DFT results

formula, space group, case, experimental value, method, result
CoGa3, No. 136, -, -, r2SCAN-L, net magnetic moment μ 0.00 μB per atom
TlAsS2, P21/c, on the r2SCAN+rVV10 structure, band gap 1.8 eV (lorandite), evGW0, calculated bandgap 2.62 eV
TlInP2Se6, P-1, -, -, SCAN, "lattice parameter a 6.516 angstrom; b lattice parameter 7.781 angstrom; lattice constant c 12.217 angstrom; lattice angle α 101.22 degrees; angle β between lattice vectors a and c 93.57 degrees; unit cell angle ∠(a, b) 112.21 degrees"
delta-Y2S3, P21/m, -, band gap 2.58 eV (monoclinic), HSEsol, calculated bandgap 2.22 eV